alpha-quartz silica (space group P3221), Zr_Si-C_O pair
functional: r2SCAN
remark: C_O–Zr_Si(-1) has rearranged away from the named sites
(0/−) level relative to the valence band maximum: 3.22 eV

rooseveltite (bismuth arsenate), As_i
functional: r2SCAN with HSE06 band edges
(0/−) level relative to the valence band maximum: 3.32 eV
(0/−) level's depth below the conduction band minimum: 1.50 eV